Calculated properties

Compound	Space group	Method	Mean atomic volume [Å^3/atom]
trigonal LiAuTe2	No. 156	OFR2	27.8
hexagonal W4AuSnC2	No. 187	r²SCAN+SOC	14.4